Computed values

crystal & space group & system & method & remark & result \\
\hline
Sr$_{4}$Au$_{2}$N & I4/mmm & neutral Au$_{\mathrm{Sr}}$ (14-fold site), cell size N$_{atoms}$ = 35 & r2SCAN meta-GGA & - & near-Fermi-level density of states (DOS, window half-width ≈ 0.4 eV) 0.460 states/eV per atom \\
Mg3Cd3Zn2O8 & C2/m & neutral O vacancy (site 3 of 4), 32-atom cell & HSE06 hybrid DFT & - & calculated largest gap near E$_{F}$ 1.545 eV; calculated HOMO-LUMO gap 1.545 eV \\
Nb$_{2}$Ru$_{3}$Al & P4/mmm & (101) slab, 11.7-Å-thick slab & r2SCAN meta-GGA & - & mean NN distance 2.567 Å; slab thickness d between the centres of the outermost atoms 10.80 Å; smallest interatomic separation 2.420 Å \\
Ti6CON & P42nm & - & MACE-MPA-0 (machine-learned potential) & - & bulk modulus 204 GPa \\
PoHgSe$_{2}$ & C2/m & - & PET-MAD-S 1.6+D3(BJ) (machine-learned potential) & without LO-TO splitting & ω$_{max}$(Γ) 217 1/cm \\
Sc$_{6}$PtSe$_{2}$ & P$\bar{6}$2m & (10$\bar{1}$0) slab, 6.5-Å-thick slab & HSE06 hybrid DFT & - & near-Fermi-level density of states (DOS, window half-width ≈ 0.2 eV) 0.880 states/eV per atom \\
PdNiAu$_{2}$Sn$_{4}$ & P2/m & - & r²SCAN+SOC & - & near-Fermi-level density of states (DOS, window half-width ≈ 0.4 eV) 0.391 states/eV per atom \\
KHBr$_{2}$ & P6$_{3}$/mmc & (11$\bar{2}$0) slab, 5.1-Å-thick slab & r2SCAN meta-GGA & - & conduction band minimum below the vacuum level 1.59 eV \\
Cd$_{3}$Se$_{2}$Te & Fdd2 & As$_{\mathrm{Se}}$ (site 2 of 3), substituted fraction x = 1/8 & HSE06 hybrid DFT & - & calculated largest gap near E$_{F}$ 1.099 eV; calculated HOMO-LUMO gap 0.000 eV \\
Cd$_{4}$GeSe$_{6}$ & Cc & Sb$_{\mathrm{Se}}$ (site 1 of 6), substituted fraction x = 1/24 & DFT (PBEsol) & doubtful & total spin magnetic moment of the cell 0.333 μ_B; largest on-site spin moment 0.072 μ_B \\
Fe$_{15}$Si & Pm$\bar{3}$m & neutral Si$_{\mathrm{Fe}}$ (site 1 of 4), cell size N$_{atoms}$ = 32 & PBEsol+DMFT & - & largest lasting magnetic moment of any d shell in the paramagnetic regime 2.192 μ_B; max. d-shell μ$_{inst}$ 2.533 μ_B \\
Co$_{4}$Pt$_{5}$Cu & P4/mmm & - & r²SCAN-L & - & near-Fermi-level density of states (DOS, window half-width ≈ 0.4 eV) 0.925 states/eV per atom; spin polarization ratio near the Fermi energy -55.12 %; largest on-site spin moment 1.977 μ_B \\
Ni2AuGa & Pmma & (001) surface, 12.3 Å film & HSEsol & - & calculated VBM–CBM gap 0.00 eV \\
MoCS & Cmc2$_{1}$ & (010) slab, 15.1-Å-thick slab & DFT (PBEsol) & - & work function Φ 4.89 eV \\
Co$_{2}$Pt$_{6}$Ni & Fmmm & (010) slab, 11.2-Å-thick slab & r²SCAN+rVV10 & - & total magnetic moment per atom 0.81 μB/atom \\
Sc2ZnGa & - & (110) film, about 9 Å thick, with In for the outermost Ga & r2SCAN meta-GGA & - & near-Fermi-level density of states (DOS, window half-width ≈ 0.2 eV) 0.803 states/eV per atom \\